First-principles data

crystal & symmetry & system & method & computed energy gap [eV] \\
\hline
monoclinic MgVSbO$_{6}$ & Cm & - & B3PW91 & 3.77 \\
Sn2As2Te5 & P3m1 & P3m1 order with 21% unlike pairs & hybrid DFT (HSE06) & 0.00 \\
PbFI & - & 2D slab & hybrid DFT (HSE06) & 3.23 \\
orthorhombic Mo$_{2}$W$_{3}$Ni & Amm2 & external pressure of 8 GPa & HSEsol & 0.00 \\